Simulation summary

Crystal	System	Theory	Remark	Result
bare TiN (100) substrate	C atom (bonded to 3 H and Al; one of 2 alike) of intact adsorbed AlHMe2, coverage 0.86 per nm²	PBEsol ΔSCF on r²SCAN+rVV10 geometries	its lab check passed, but had no case like this; the hole is probably overscreened in this small cell	C 1s core-level binding energy relative to EF (calibrated against one experimental peak) 284.56 eV
bare Ge(100) slab with p(2×2) dimer buckling	C atom (in C5H5; bonded to H and 2 C, and to Ge of the surface) of the adsorbed product of the step MgCp2 → Mg(C5H5)* + C5H5*, coverage 0.78 per nm²	r²SCAN ΔSCF on r²SCAN+rVV10 geometries	its lab check passed, but had no case like this; the product may have lower forms	C 1s core-level binding energy (CLBE, from the surface's pre-adsorption vacuum level, aligned to one measured peak) 289.39 eV